Computed values

[r2SCAN+rVV10] Ba2Sr3As3 (P63/mcm): magnetic moment at the Sr site = 0.05 μB